[DFT-LDA] CsTlTiF₆ in P3m1 (remark: doubtful: the cell and its end members may not have kept one structure): mixing energy relative to Tl₂TiF₆ and Cs₂TiF₆ in the P3̄m1 structure = 6.908 meV/atom